| Crystal | Space group | System | Functional | Formation energy per atom [eV/atom] | measured |
|---|---|---|---|---|---|
| CsKSe | P63/mmc | - | r²SCAN+rVV10 | -1.31 | - |
| rhombohedral AsHSi | R-3, no. 148 | - | r2SCAN | -0.04 | - |
| rhombohedral HgSZr₂ | R-3m, no. 166 | - | r2SCAN | -0.98 | - |
| monoclinic Fe₂K₃O₇P | Cm, no. 8 | - | PBE | -1.79 | - |
| orthorhombic Na₃Ni₁₀O₂₀ | Pmma, no. 51 | - | r²SCAN+rVV10 | -1.18 | - |
| rhombohedral O₆Rb₂TeTi | R3, no. 146 | - | r²SCANh | -2.08 | - |
| Hg2As3Br | C2/c | - | r²SCAN+rVV10 | -0.21 | - |
| monoclinic BC₄IrN₄ | C2/m, no. 12 | no spin | r2SCAN | 0.06 | - |
| CaHF | P4/nmm | - | r2SCAN | -2.44 | - |
| monoclinic Ge₄N₆Sr | Cm, no. 8 | - | r2SCAN | -0.35 | - |
| tetragonal Br₂GdO₄Re | I-4m2, no. 119 | - | r2SCAN | -2.15 | - |
| orthorhombic B₆Lu₂Ni₃ | Cmmm, no. 65 | - | r2SCAN | -0.63 | - |
| NaAlSn2 | P212121 | - | PBE | -0.11 | - |
| hexagonal AgBiSr | P6₃mc, no. 186 | - | r2SCAN | -0.72 | - |
| monoclinic Al₂CaO₆Si | C2, no. 5 | - | r2SCAN | -3.29 | Al2CaO6Si (Ca-Al pyroxene, C2/c): formation enthalpy = -3279 kJ/mol, or -3.3989 eV/atom (298 K) |
| hexagonal Be₃F₉KMg | P6₃, no. 173 | - | r²SCAN0 | -3.64 | - |
| tetragonal Au₃IrZn₅ | I4mm, no. 107 | - | r2SCAN | -0.20 | - |
| Rb2TlAuS2 | C2 | - | r²SCAN+rVV10 | -0.82 | - |
| monoclinic As₄Cd₂Sr₃ | C2/m, no. 12 | - | r2SCAN | -1.00 | - |
| triclinic CrF₂O₄Re | P1, no. 1 | - | r²SCAN+U | -2.24 | - |
| tetragonal CdTe₄TiTl₂ | I-42m, no. 121 | - | r²SCAN+rVV10 | -0.54 | - |
| tetragonal AgBi₂Na₂Sc | P-4m2, no. 115 | - | r²SCAN+rVV10 | -0.45 | - |
| YBiCl6 | P-3 | - | r²SCAN+rVV10 | -1.95 | - |
| Pr8Mn7O24 | P-1 | - | r²SCAN+U | -2.93 | - |